{"formula": "Zr5Hf3N", "sg": "P3m1", "xc": "r²SCAN", "volume per atom [A^3/atom]": 21}
{"formula": "wurtzite ZnS", "sg": "P63mc", "xc": "r²SCAN", "E_form [eV per atom]": -1.0, "lab value": "ZnS (zinc blende, F-43m): formation enthalpy = -203 kJ/mol (298 K)"}
{"formula": "GdPtAg", "sg": "Pnma", "xc": "r²SCAN", "E_form [eV per atom]": -0.8}
{"formula": "PtBa2", "sg": "P-3m1", "xc": "r2SCAN+rVV10", "density ρ [g/cc]": 5.83, "cohesive energy [eV per atom]": 4.19, "total density of states (TDOS) at E_F [per eV per atom]": 0.441}